DFT results

With r2SCAN and r2SCAN+rVV10, we obtain for half-Heusler LaPdBi a largest linear electro-optic coefficient of 7.02 pm/V, a maximum n³r of 577 pm/V, a maximum electro-optic figure of merit n³r/ε (ε along the field) of 27.0 pm/V and an optical index n of 4.349. With DFT-r2SCAN, we obtain for CsCl-type RhIn (Pm-3m) a Raman scattering efficiency of the most intense mode of 0 ×10⁻⁹ per cm per sr and a sum of the scattering efficiencies of all Raman lines of 0 ×10⁻⁹ per cm per sr. Calculations on holes in Bi2GeSe4 (R-3m) with r2SCAN + spin-orbit coupling (remark: The undoped crystal's own electrons and holes change the coefficient by 10 μV/K or more up to 10¹⁹ per cm³ at 600 K and up to 10²⁰ at 900 K, and the second set's often at heavier doping and lower temperature too. Those values hang on the gap, and on giving electrons and holes the same relaxation time. r2SCAN usually makes a gap too narrow. HSE06 gives these bands a gap of 0.33 eV) yield a Seebeck coefficient S at T = 300 K and doping concentration 1e+18 cm⁻³ of 375 uV/K, a Seebeck coefficient S at T = 300 K and doping concentration 1e+19 cm⁻³ of 236 uV/K, a Seebeck coefficient S at T = 300 K and doping concentration 1e+20 cm⁻³ of 158 uV/K and a Seebeck coefficient S at T = 300 K and doping concentration 1e+21 cm⁻³ of 73 uV/K. With r2SCAN + spin-orbit coupling, we obtain for orthorhombic WP2 (remark: The undoped crystal's own electrons and holes change the coefficient by 10 μV/K or more up to 10²¹ per cm³ at 300 K, up to 10²¹ at 600 K and up to 10²¹ at 900 K, and the second set's often at heavier doping and lower temperature too. Those values hang on the overlap, and on giving electrons and holes the same relaxation time. r2SCAN can close a real gap. HSE06 gives these bands no gap) a n_i(300 K) of 1.4e+21 cm⁻³, a n_i(600 K) of 1.4e+21 cm⁻³ and a n_i(900 K) of 1.5e+21 cm⁻³. Calculations on the calcium vanadium fluoride CaVF4 (I4_1md) (at 300 K) with r2SCAN+U yield a κ_ph ∥ a of 5.0 W/mK, a phonon thermal conductivity along b of 5.0 W/mK and a c-axis lattice thermal conductivity of 7.2 W/mK. With r2SCAN+rVV10, we obtain for ordered W0.25Mo0.75Se2 (P-6m2) (at 300 K) a κ_ph ∥ a of 50 W/mK, a phonon thermal conductivity along b of 50 W/mK and a c-axis lattice thermal conductivity of 1.5 W/mK. Calculations on CoB2O4 (C2/c) with r2SCAN+U yield an average vibrational frequency of the cobalt atoms of 200 cm-1, an average vibrational frequency of the boron atoms of 836 cm-1 and an average vibrational frequency of the oxygen atoms of 587 cm-1. With DFT-r2SCAN, we obtain for SrGeTeO6 (P312) (at 600 K) a frequency at 50% cumulative lattice thermal conductivity for 100 nm grains of 88 cm-1 and a frequency at 90% cumulative lattice thermal conductivity for 100 nm grains of 313 cm-1.